| formula | theory | wire-grid extinction ratio (ER) at λ = 193 nm [dB] | transmittance of the wire-grid polariser at a wavelength of 193 nm [%] |
|---|---|---|---|
| rhombohedral Bi | Meep, on r²SCAN+rVV10 | 6.8 | 20 |